DFT results

r2SCAN+rVV10 predicts that HgHfSe2 [P-3m1] has a heat of formation of -1.10 eV atom⁻¹.
DFT-r2SCAN gives Sn3Ge3N8 [R-3m] a hydrogenic donor binding energy of 8.9 meV, a hydrogenic donor radius of 48.9 Å and a static dielectric constant for point-charge screening of 16.7.
r2SCAN+rVV10 predicts that the (1 0 0) face of SnZn2MgPN5 [P2_1] (remark: may be polar) has a surface energy per unit area of 1.83 J/m^2.
DFT-PBEsol gives the (1 1 2) face of C11b Ni2Ta (non-spin-polarized) a surface energy per unit area of 2.75 J/m^2.
DFT-r2SCAN predicts that the (1 0 0) face of Sc2CuLiSe4 [P2_1/m] has a surface energy per unit area of 0.50 J/m^2.
r2SCAN+rVV10 gives Al2Te2Se [Cc] a magnetization M of 0.00 μB per atom.
DFT-r2SCAN predicts that the (1 0 3) face of Zn4PS2I [I-4] has a surface energy per unit area of 0.51 J/m^2.
DFT-r2SCAN predicts that Sr2LaIr8Ge6Si2Bi [P4/mmm] has a calculated energy band gap of 0.00 eV.